DFT results

With DFT (r2SCAN), we obtain for the fluorine-on-oxygen substitutional defect in InGaZnO₄ (amorphous, low density, 5.24 g/cm³) (O site, d(Ga–O) = 1.81, 1.85 Å and d(Zn–O) = 2.01 Å in the defect-free cell) (remark: a learned potential made the glass; not checked against measurements; one site in one model; may include the glass's own relaxation; the ion has left its site, so it's more like an interstitial near a neutral vacancy) a transition level (+1/−1) below Ec of -0.80 eV.
Calculations on the reaction MoCp2Cl* + Al(CH3)3Cl* → Mo(CH3)Cp2Cl* + Al(CH3)2Cl* on Mo(110) with harmonic transition-state theory on optB88-vdW//rev-vdW-DF2 (remark: the same calculation in rev-vdW-DF2 missed its lab check on barriers; a pose with a barely broken bond is lower; close to its periodic image, so may depend on the cell's size; the barrier may be far too high, as the path may not begin at the reactant's lowest pose; only an estimate, as no saddle converged) yield a log10 k_fwd (s⁻¹ per site, unit coverages) at 200 °C of -11.0, a log10 k_fwd (s⁻¹ per site, unit coverages) at 300 °C of -7.1 and a log10 k_fwd (s⁻¹ per site, unit coverages) at 400 °C of -4.4.
With DD-PBE0, we obtain for amorphous Ga₂O₃ containing an O_i defect (at a site where it relaxes in charge state 0 to a peroxide ion, with O–Ga bonds of 1.95 and 2.10 Å on one O and 1.93 and 2.01 Å on the other) (remark: a learned potential made the glass; not checked against measurements, and a related check on crystals missed; one site in one model) a transition level (0/−2) below Ec of 2.14 eV and a transition level (0/−2) above Ev of 2.78 eV.
Calculations on gaseous NiCl2(SMe2) (name: dichloro(dimethyl sulfide)nickel) with PBE0-D3(BJ)//ωB97X-D3(BJ) (remark: the singlet is spin-contaminated, so the true gap may differ much) yield a singlet energy relative to the triplet (without ZPE) of 0.40 eV.
With PBE0-D3(BJ), we obtain for the gas-phase reaction BF3(NCMe) → BF3 + MeCN (NCMe: acetonitrile) a r(B-N), leaving ligand, reactant geometry of 1.757 Å, a sum of Wiberg-Mayer bond orders to the leaving ligand of 0.51, a relaxed bond stiffness (inverse compliance) of the bond being cleaved of 44 N/m, a Bader fragment charge of the leaving ligand before dissociation of 0.08 e and a vertical electronic dissociation energy (unrelaxed fragments) of 107 kJ/mol.
Calculations on the gas-phase dissociation GaMe2(NHtBu) → GaMe(NHtBu) + CH3 with r2SCAN-D4//ωB97X-D3(BJ) (remark: not checked against measurements) yield an energy required to break the bond at T = 0 K of 2.98 eV.
With r2SCAN-D4//ωB97X-D3(BJ), we obtain for the gas-phase electron–MnH(CO) collision process yielding the Mn(CO)⁺ fragment ion, a neutral H atom and 2 free electrons (remark: not checked against measurements) a thermochemical reaction threshold ΔE(0 K) of 9.56 eV.
With HSE06-D3(BJ)//r2SCAN+rVV10, we obtain for the reaction N-H* + benzaldehyde → N-(benzaldehyde·H)* on amorphous Si₃N₄ surface with 4.3 NH₂ nm⁻² and 4.3 NH nm⁻² (simulation cell cross-section 1.16 nm²) (remark: not checked against measurements; its edge-sharing tetrahedra may be unusually reactive; one patch of a glass that a learned potential made; the slab has a lower form) a final-state energy with products adsorbed, relative to reactants at infinite separation of -1.20 eV.
With rev-vdW-DF2//r2SCAN+rVV10, we obtain for the reaction O-H* + HfCp(NMe2)3 → O-Hf(C5H5)(NMe2)2* + HNMe2 (HfCp(NMe2)3 = (cyclopentadienyl)tris(dimethylamido)hafnium) at a full inhibitor layer of 1,3-dimethylimidazol-2-ylidene (bound by IMe + H* → C5H9N2*; 0.7 per nm²) on a-SiO₂ (4.1 OH/nm²) (simulation cell cross-section 1.45 nm²) (remark: not checked against measurements; one patch of a glass that a learned potential made; the separated products may be too high; the slab has a lower form) an energy of the separated products relative to the separated reactants of -1.57 eV.
Calculations on slip by 1/2[1-10] on (110) in Au (Fm-3m) with RPBE on r2SCAN geometries (remark: not checked against measurements) yield an unstable SFE with out-of-plane relaxation only of 255 mJ/m².
Calculations on the Sb vacancy at the antiphase boundary on (110) in GaSb (F4̄3m) (charge state +1) with PBEsol on rescaled r2SCAN geometries (VASP) (remark: not checked against measurements) yield a segregation energy at the site closest to the fault plane (negative = bound) of -0.545 eV.
Calculations on an interstitial Ru atom (Ruᵢ) in wurtzite InN (P6₃mc) with DD-RSH-CAM (remark: an unsure finite-size correction; a lower state may be missing; less sure for a partly filled d or f shell; this method missed its lab check) yield a triple donor level (+3/+2) above Ev of 0.41 eV and a triple donor level (+3/+2) below Ec of 0.27 eV.
With ωB97M-V/SMD//B3LYP-D4 with no outer waters, we obtain for the aqueous species Co(N₂H₄)(H₂O)₅²⁺ (octahedral, quartet, ligand bound by 1 amine N; ligand, in any protonation state: hydrazine) a WBI of the Co–N bond to the ligand's amino group of 0.21, a lowest Co–O(H2O) WBI of 0.15 and a maximum cobalt–water bond order (Wiberg) of 0.16.
With DFT (PBEsol), we obtain for AlN (wurtzite), Gd content 16.7% of cation sites (unstressed, disorder represented by a single Al₄₀Gd₈N₄₈ quasirandom cell) (remark: not checked against measurements) a cell length a of 3.234 Å and a c-axis lattice constant of 5.103 Å.
With r2SCAN+rVV10, we obtain for the etch step *GaCl + Cl2(g) → *GaCl-Cl + Cl (on 1 N) (Cl2 splitting its Cl-Cl bond; once the site has reacted with 1 Cl2) on clean GaN(101̄0) (0.99 nm^2 surface supercell) a ZPE correction to the adsorption energy before reaction of 0.02 eV.
With DFT (PBEsol), we obtain for a single ruthenium adatom on Ta(110) whose surface layer is a quarter Bi (remark: not checked against measurements; the adatom is metastable, as it's lower once it enters or rearranges the surface; it may sink or react before it hops; probably depends on the cell's size; the added element's arrangement is assumed) a lowest hopping diffusion barrier of 1.389 eV, an activation energy for adatom hopping in the second easiest direction of 1.389 eV and an exchange-mechanism migration barrier of the adatom at the surface of 1.343 eV.